Calculated properties

When Ag1 Bi1 Ga2 Te2 (space group I-4m2) is calculated with SevenNet-0 (machine-learned potential), the bulk modulus is 36 GPa.
We ran GGA-PBEsol on Ge1 O4 Sn1 (space group I-4m2) (remark: without LO-TO splitting) and found that its highest optical phonon frequency at Γ is 782 cm⁻¹.
We ran r2SCAN+SOC on Ga2 Sn1 Te1 (space group I-42d) and found that its formation energy from the elements is -0.18 eV/atom.
We ran r2SCAN+rVV10+SOC on Ge2 La1 Ni2 (space group I4/mmm) and found that its cell volume per atom is 17.1 Å³/atom.
When Al3 In1 P4 (space group P-4m2) (at p = 2 GPa) is calculated with HSE, the computed lowest direct band-gap energy E_dir is 2.248 eV.
We ran LC-ωPBE on Ba1 Mg1 O2 (space group P4/mmm) and found that its computed energy gap is 6.54 eV.
We ran GGA-PBEsol on IrCoSi2 (space group Pmn21) (remark: doubtful) and found that its room-temperature resistivity is 133.5 μΩ cm.
When scheelite-type yttrium vanadate (-1% strain applied along the [001] axis) is calculated with HSE06+BSE, the binding energy of the lowest Q = 0 exciton is 1.006 eV, the EX (lowest bright state) is 3.729 eV and the refractive index at 589 nm including excitonic effects is 2.274. Experiment gives unstrained YVO4 (tetragonal, I41/amd) a refractive index of 2.1 (single crystal, average index).
When ScAl2 (space group P6/mmm) is calculated with r²SCAN, the computed energy gap is 0.00 eV. As measured, ScAl2 (C15 (Cu2Mg type), Fd-3m) has a band gap of 0 eV (a metal, no gap).
When C4 Ta3 W1 (space group Amm2) is calculated with GGA-PBEsol (remark: without LO-TO splitting), the highest optical phonon frequency at Γ is 731 cm⁻¹.
When Ta2Ge (space group I4/mmm) is calculated with HSEsol, the cell volume per atom is 16.6 Å³/atom.
When Li2YScSe2S2 (space group P2/m) is calculated with HSE (remark: doubtful: it includes the strain energy of another functional's geometry), the formation energy referenced to the P2/m phases of Li2YScSe4 and Li2YScS4 is 3.745 meV per atom.